Within DFT-PBEsol, hexagonal Ga2PdPtTi2 (P-6m2) (P = 4 GPa) (remark: without LO-TO splitting) is found to have a highest Γ-point phonon frequency of 309 cm^-1.